First-principles data

## substitutional Sn on the Ti site in amorphous Ti38B25N37, mean over sites
r2SCAN results
remark: not checked against measurements; a learned potential made the glass; some hops don't start from their lowest state; sites were chosen for an easy hop of the host's atom
barrier to hop into a neighbouring Ti vacancy: 0.23 eV